DFT results

ωB97X-D3(BJ) run on pre-reaction adduct for gas-phase formation of Si(CH₃)₃(OSiH₃) and CH₃OH from Si(CH₃)₃(OCH₃) and SiH₃OH, singlet; second reactant: a molecular model of a lone silanol, in its smallest model; surface modeled: silica finished: H-O distance (bond that the reaction forms) = 1.82 Å, H-O Mayer bond order (bond that the reaction forms) = 0.05
ωB97X-D3(BJ) run on the gas-phase reaction Ru(chd)(CO)2 + Si(OH)(CH3)(OSiH3)2 → RuH(OSi(CH3)(OSiH3)2)(chd)(CO)2, second reactant: a molecular model of a silanol beside a methyl; surface modeled: a low-k organosilicate; chd: 1,3-cyclohexadiene (remark: the new group bends back onto the metal, which a surface may not allow) finished: H-O distance (broken bond, in the product) = 2.64 Å, H-O Mayer bond order (broken bond, in the product) = 0.00, Ru-H distance (new bond in the product) = 1.59 Å, Ru-H Mayer bond order (new bond in the product) = 0.75, Ru-O distance (new bond in the product) = 2.07 Å, Ru-O Mayer bond order (new bond in the product) = 0.56
ωB97X-D3(BJ) run on precursor complex for gas-phase formation of Mo(CH₃O)(OH)Cl₃ by addition of MoOCl₃ and CH₃OH, S = 1/2 finished: H-O distance (bond that the reaction breaks) = 0.97 Å, H-O Mayer bond order (bond that the reaction breaks) = 0.93, Mo-O distance (bond that the reaction forms) = 2.18 Å, Mo-O Mayer bond order (bond that the reaction forms) = 0.34, H-O distance (bond that the reaction forms) = 3.29 Å, H-O Mayer bond order (bond that the reaction forms) = 0.00
ωB97X-D3(BJ) run on gas-phase reaction CoCp(CO) + B(OH)(OSiH3)2 → CoH(OB(OSiH3)2)Cp(CO), second reactant: a molecular model of boron's hydroxyl; surface modeled: silica finished: H-O distance (broken bond, in the product) = 2.36 Å, H-O Mayer bond order (broken bond, in the product) = 0.00, Co-H distance (new bond in the product) = 1.44 Å, Co-H Mayer bond order (new bond in the product) = 0.83, Co-O distance (new bond in the product) = 1.87 Å, Co-O Mayer bond order (new bond in the product) = 0.68
ωB97X-D3(BJ) run on the gas-phase reaction MoO2Br2 + HOSiH2OSiH2OH → MoO(OSiH2OSiH2OH)(OH)Br2, second reactant: a molecular model of a pair of neighbouring silanols; surface modeled: silica (remark: the new group bends back onto the metal, which a surface may not allow) finished: H-O distance (broken bond, in the product) = 3.24 Å, H-O Mayer bond order (broken bond, in the product) = 0.00, Mo-O distance (new bond in the product) = 1.85 Å, Mo-O Mayer bond order (new bond in the product) = 0.95, H-O distance (new bond in the product) = 0.97 Å, H-O Mayer bond order (new bond in the product) = 0.92
ωB97X-D3(BJ) run on reactant complex of the gas-phase protolysis Ir(acac)(CO)2 + CH3OH → Ir(CH3O)(CO)2 + Hacac, singlet; Hacac: acetylacetone (enol), acac: acetylacetonate finished: H-O distance (bond that the reaction forms) = 1.51 Å, H-O Mayer bond order (bond that the reaction forms) = 0.23
ωB97X-D3(BJ) run on product complex of the gas-phase silylation Cu(hfac)(vtms) + SiH4 → Cu(SiH3)(vtms) + Hhfac, singlet; Hhfac: hexafluoroacetylacetone (enol), hfac: hexafluoroacetylacetonate, vtms: vinyltrimethylsilane, SiC5H12 finished: H-O distance (bond that the reaction forms) = 1.00 Å, H-O Mayer bond order (bond that the reaction forms) = 0.87
ωB97X-D3(BJ) run on addition WOCl₄(g) + H₂O(g) → W(OH)₂Cl₄(g) finished: H-O distance (broken bond, in the product) = 4.22 Å, H-O Mayer bond order (broken bond, in the product) = 0.00, W-O distance (new bond in the product) = 1.84 Å, W-O Mayer bond order (new bond in the product) = 1.32, H-O distance (new bond in the product) = 0.97 Å, H-O Mayer bond order (new bond in the product) = 0.92
ωB97X-V run on transition state of the gas-phase reaction MoOF4 + B(OH)(OSiH3)2 → Mo(OB(OSiH3)2)(OH)F4, singlet path; second reactant: a molecular model of boron's hydroxyl; surface modeled: silica finished: H-O distance (breaking bond) = 1.33 Å, H-O Mayer bond order (breaking bond) = 0.29, Mo-O distance (forming bond) = 2.05 Å, Mo-O Mayer bond order (forming bond) = 0.63, H-O distance (forming bond) = 1.13 Å, H-O Mayer bond order (forming bond) = 0.59
ωB97X-D3(BJ) run on transition state of the gas-phase reaction Al(CH3CH(CH3)O)(CH3)2 + SiH3NHSiH3 → Al(N(SiH3)2)(CH3)2 + CH3CH(CH3)OH, singlet path; second reactant: a molecular model of an imide bridge; surface modeled: silicon nitride finished: H-O distance (forming bond) = 1.23 Å, H-O Mayer bond order (forming bond) = 0.46
ωB97X-D3(BJ) run on product complex of the gas-phase protolysis Rh(acac)3 + HCl → Rh(acac)2Cl + Hacac, singlet; Hacac: acetylacetone (enol), acac: acetylacetonate finished: H-O distance (bond that the reaction forms) = 0.99 Å, H-O Mayer bond order (bond that the reaction forms) = 0.90
ωB97X-D3(BJ) run on addition OsO₄(g) + H₂O(g) → OsO₃(OH)₂(g) finished: H-O distance (broken bond, in the product) = 3.24 Å, H-O Mayer bond order (broken bond, in the product) = 0.00, Os-O distance (new bond in the product) = 1.90 Å, Os-O Mayer bond order (new bond in the product) = 0.99, H-O distance (new bond in the product) = 0.97 Å, H-O Mayer bond order (new bond in the product) = 0.96
ωB97X-D3(BJ) run on transition state of the gas-phase reaction Hf(CH3CH(CH3)O)4 + SiH3OH → Hf(CH3CH(CH3)O)3(OSiH3) + CH3CH(CH3)OH, singlet path; second reactant: a molecular model of a lone silanol, in its smallest model; surface modeled: silica finished: H-O distance (forming bond) = 1.23 Å, H-O Mayer bond order (forming bond) = 0.43
ωB97X-D3(BJ) run on reactant complex of the gas-phase protolysis Rh(acac)(cod) + HCOOH → Rh(HCOO)(cod) + Hacac, singlet; Hacac: acetylacetone (enol), acac: acetylacetonate, cod: 1,5-cyclooctadiene finished: H-O distance (bond that the reaction forms) = 1.67 Å, H-O Mayer bond order (bond that the reaction forms) = 0.08
ωB97X-D3(BJ) run on product complex that precedes separation into Si(OCH₃)₂(CH₂CH₂CH₃)(OSiH₂OSiH₂OH) and CH₃OH in the vapor-phase Si(OCH₃)₃(CH₂CH₂CH₃) + HOSiH₂OSiH₂OH reaction, singlet; second reactant: a molecular model of a pair of neighbouring silanols; surface modeled: silica finished: H-O distance (bond that the reaction forms) = 0.98 Å, H-O Mayer bond order (bond that the reaction forms) = 0.94
ωB97X-D3(BJ) run on transition state of the gas-phase protolysis Rh(acac)(cod) + HCOOH → Rh(HCOO)(cod) + Hacac, singlet path; Hacac: acetylacetone (enol), acac: acetylacetonate, cod: 1,5-cyclooctadiene finished: H-O distance (forming bond) = 1.21 Å, H-O Mayer bond order (forming bond) = 0.49